First-principles data

At the r²SCAN level, Cs4H4S2TeSe (space group Cm, No. 8) shows a formation energy per atom of -0.8 eV per atom.
At the r²SCAN+SOC level, La3Y3Au4Zn2 (space group I4/mmm) shows a formation energy per atom of -0.7 eV per atom.
According to r²SCAN, HfTa2S4Se2 (space group P-3m1, No. 164) (remark: doubtful: it includes the strain energy of another functional's geometry) has a formation energy per atom of -1.3 eV per atom.
At the PET-OMAD-S (machine-learned potential) level, Ga3Al2AsSb4 (space group R3m, No. 160) shows a formation energy per atom of -0.1 eV per atom.
At the r²SCAN level, InGaV2O8 (space group C2/m, No. 12) shows a formation energy per atom of -2.3 eV per atom.
According to LDA, TaNb2S2Se4 (space group P3m1, No. 156) has a formation energy per atom of -1.0 eV per atom.
At the PET-MAD-S 1.6 (machine-learned potential) level, Mg3Cd2Se5 (space group I-4m2) shows a formation energy per atom of -1.2 eV per atom.
According to r²SCAN, RbBeAs (space group P-6m2, No. 187) has a formation energy per atom of -0.5 eV per atom.
At the AM05 level, NiZnGa (space group Pmmm, No. 47) (remark: doubtful: it includes the strain energy of another functional's geometry) shows a formation energy per atom of -0.3 eV per atom.
At the HSE06 level, MgSi2 (space group R-3m, No. 166) shows a formation energy per atom of 0.0 eV per atom.
At the r²SCAN+D3(BJ) level, C2I4S2 (space group P2_1/c, No. 14) shows a formation energy per atom of 0.3 eV per atom.
According to SevenNet-0 (machine-learned potential), La7In (space group Fm-3m) has a formation energy per atom of -0.1 eV per atom.
At the rVV10 level, TlIn3H4Se4 (space group P1, No. 1) shows a formation energy per atom of -0.2 eV per atom.
At the PET-OMAD-S (machine-learned potential) level, Ba2SnS3 (space group P-3m1, No. 164) shows a formation energy per atom of -1.5 eV per atom.
At the PBEsol level, Hf4C3O (space group Cmmm, No. 65) shows a formation energy per atom of -1.5 eV per atom.
According to HSE06, Ca2MgNBi (space group P4/mmm, No. 123) has a formation energy per atom of -0.9 eV per atom.
According to RPA@r²SCAN, NbV2 (space group Fd-3m) has a formation energy per atom of -0.1 eV per atom.
At the r²SCAN+D3(BJ) level, Zn6HfO8 (space group Fm-3m) shows a formation energy per atom of -1.9 eV per atom.
At the rVV10 level, SnZnSeTe (space group Pmn21) shows a formation energy per atom of -0.3 eV per atom.
According to PBEsol, Ni3N (space group P-6m2) has a formation energy per atom of 0.2 eV per atom. As measured, Ni3N (P6322) has a formation enthalpy of 0.85 kJ/mol, or 0.0022 eV/atom (298 K).
At the LDA level, Ca3GeO (space group Imma) shows a formation energy per atom of -1.8 eV per atom.
According to GAM, CaCuRuGe2 (space group I-4m2, No. 119) has a formation energy per atom of -0.1 eV per atom.
According to HSE06, YIr2B2 (space group Fddd, No. 70) has a formation energy per atom of -0.9 eV per atom.
At the PBEsol level, Hf2CoP (space group Amm2, No. 38) shows a formation energy per atom of -1.0 eV per atom.
According to r²SCAN, CaB2C2 (space group I4/mcm, No. 140) has a formation energy per atom of -0.5 eV per atom.
At the r²SCAN level, Fr3LaF6 (space group I4/m, No. 87) shows a formation energy per atom of -3.5 eV per atom.
At the PBEsol level, Rb4Au4Se3S (space group Imm2) shows a formation energy per atom of -0.7 eV per atom.
According to MACE-MPA-0 (machine-learned potential), Ag5Sn (space group C2, No. 5) has a formation energy per atom of 0.0 eV per atom.
At the optB88-vdW level, Sn3Se4TeS (space group Cm, No. 8) shows a formation energy per atom of -0.3 eV per atom.
According to HSE06, MgCrTeO6 (space group P312) has a formation energy per atom of -1.7 eV per atom.
At the PBEsol level, In3Al2NAs4 (space group Imm2) shows a formation energy per atom of -0.3 eV per atom.
At the r²SCAN+D3(BJ)-ATM+SOC level, InGa2BAs2P2 (space group Cm, No. 8) shows a formation energy per atom of -0.2 eV per atom.